Calculated properties

underdense amorphous InGaZnO₄ of density 4.75 g/cm³, O atom (of a hydroxyl; neighbours Zn at 2.09 Å (which has 4 O), Zn at 2.11 Å (4 O), In at 2.26 Å (6 O); H at 0.975 Å; 0.98 Å from the defect) at interstitial H (charge +1; as a hydroxyl; nearest metals Zn at 2.4 Å, In at 2.5 Å, Zn at 2.6 Å, Ga at 3.3 Å and Ga at 3.7 Å)
functional: r2SCAN ΔSCF
remark: a learned potential made the glass; without the cell's charged background, about 0.2 eV higher per unit of positive charge
O 1s core-level binding energy shift relative to the O average in the defect-free film: 1.52 eV

dehydrated amorphous SiO₂ with strained, exposed Si sites and 1.4 free OH/nm², O atom (bonded to C, and to Si of the surface) of intact adsorbed acetylacetone (enol), coverage 0.69 × 10¹⁴ cm⁻²
functional: r2SCAN ΔSCF on r2SCAN+rVV10 geometries
remark: not checked against measurements; one small patch, and a learned potential made the glass; the surface is metastable, as it has a lower form; at best metastable, as a reacted form is lower
O 1s BE shift (ref. C-bonded O in Hacac gas): 1.60 eV
initial-state part of the O 1s shift (relative to O bonded to C in gaseous Hacac): 2.11 eV
final-state (screening) part of the O 1s shift (relative to O bonded to C in gaseous Hacac): -0.51 eV